DFT results

second intermediate in the aqueous cleavage of the Si-C bond of SiF3-CF3 (a cluster model of a low-k film, as made or after a plasma) by HF2⁻, 3 further explicit waters, etchant at 1 mol/L, associative path; at this point: adduct
functional: B3LYP-D4/C-PCM
Si–C distance to the leaving group: 2.001 angstrom

the intermediate in the aqueous cleavage of the Si-C bond of Si(OH)F2-CH2SiH3 (a cluster model of SiC or SiCO) by water (helped by ethylenediamine), 3 further explicit waters, etchant at 1 mol/L, associative path; at this point: adduct
functional: B3LYP-D4/C-PCM
Si–C distance to the leaving group: 1.877 angstrom

second transition state in the aqueous oxidation of the Si-C bond of Si(OSiH3)2(OH)-CH3 (a cluster model of a low-k organosilicate) by H2O2, 3 further explicit waters, etchant at 1 mol/L, multistep oxidation; at this point: C-O forms, Si-C breaks, O-O breaks and H transfer
functional: B3LYP-D4/C-PCM
Si–C distance to the leaving group: 1.978 angstrom
magnitude of the unstable-mode frequency: 539 cm⁻¹

first transition state in the aqueous oxidation of the Si-C bond of Si(OSiH3)(OH)2-CH3 (a cluster model of a low-k organosilicate) by peracetic acid, 3 further explicit waters, etchant at 1 mol/L, multistep oxidation; at this point: Si-O forms and 4 H transfers
functional: B3LYP-D4/C-PCM
Si–C distance to the leaving group: 1.853 angstrom
magnitude of the unstable-mode frequency: 100 cm⁻¹
length of the forming Si–O bond: 2.337 angstrom
∠(incoming group···central atom–leaving group): 87 °

SnH(CH3)3 + SiH4 → SnH2(CH3)2 + SiH3CH3 TS (ligand exchange, gas phase), on the singlet potential energy surface
functional: ωB97X-D3(BJ)
length of the forming Si–C bond: 2.21 angstrom
Si–C Mayer bond order (forming bond): 0.59

second transition state in the aqueous cleavage of the Si-C bond of Si(OH)3-CH2Si(OH)3 (a cluster model of SiC or SiCO) by water, 3 further explicit waters, in pure water, associative path; at this point: Si-C breaks and 3 H transfers
functional: B3LYP-D4/C-PCM
Si–C distance to the leaving group: 2.802 angstrom
magnitude of the unstable-mode frequency: 184 cm⁻¹

reactant complex of the gas-phase reaction RuCp2 + Si(NH2)(OSiH3)3 → Ru(NH2)Cp + Si(OSiH3)3(cyclo[CHCHCHCHCH]), singlet; second reactant: a molecular model of an amino group on oxide; surface modeled: silicon oxynitride
functional: ωB97X-D3(BJ)
silicon–carbon distance for the bond that the reaction forms: 3.83 angstrom
silicon-carbon bond order from Mayer analysis for the bond that the reaction forms: 0.00

intermediate in the aqueous cleavage of the Si-C bond of Si(OH)3-C6H5 (a cluster model of a low-k film, as made or after a plasma) by acid hydrolysis with H3O⁺, 3 further explicit waters, etchant at 1 mol/L, direct path with no adduct; at this point: with the bond whole
functional: B3LYP-D4/C-PCM
Si–C distance to the leaving group: 2.148 angstrom

the transition state of the gas-phase ligand exchange WH(CH3)5 + SiH4 → WH2(CH3)4 + SiH3CH3, singlet path
functional: ωB97X-D3(BJ)
length of the forming Si–C bond: 1.99 angstrom
Si–C Mayer bond order (forming bond): 0.84

first transition state in the aqueous cleavage of the Si-C bond of SiF3-CH2OH (a cluster model of a low-k film, as made or after a plasma) by HF, 3 further explicit waters, etchant at 1 mol/L, associative path; at this point: Si-F forms and 2 H transfers
functional: B3LYP-D4/C-PCM
Si–C distance to the leaving group: 1.866 angstrom
magnitude of the unstable-mode frequency: 99 cm⁻¹
length of the forming Si–F bond: 2.498 angstrom
∠(incoming group···central atom–leaving group): 80 °

the transition state of the gas-phase ligand exchange In(CH3)3 + SiCl(CH3)3 → In(CH3)2Cl + Si(CH3)4, singlet path
functional: ωB97X-D3(BJ)
length of the forming Si–C bond: 2.50 angstrom
Si–C Mayer bond order (forming bond): 0.42